First-principles data

| Compound | Symmetry | Method | Result |
|---|---|---|---|
| CsCu2VSe4 | No. 28 | r2SCAN meta-GGA | density 4.32 g/cm³; energy above competing phases 23 meV/atom; cohesive energy 3.75 eV/atom |
| NaLi3TiO4 | Fmm2 | an optimally tuned hybrid | theoretical band gap 7.68 eV |
| Mn5O8 | No. 12 | r2SCAN+U | lead of parallel spins over the best other order 5.6 meV per magnetic atom |
| RbScSe2 | R-3m | HSEsol | formation energy -1.82 eV/atom |
| Th2SnSe5 | No. 38 | r2SCAN+rVV10 | formation energy -1.49 eV/atom |
| NbI2Br2 | No. 8 | r2SCAN+rVV10 | density 5.14 g/cm³; cohesive energy 3.33 eV/atom |
| TiFeCo2 | No. 225 | GGA-PBE | volume 12.3 Å³/atom |
| Bi3O2S2Cl | I4mm | r2SCAN+rVV10 | density 7.55 g/cm³; energy above competing phases -1 meV/atom; cohesive energy 3.66 eV/atom |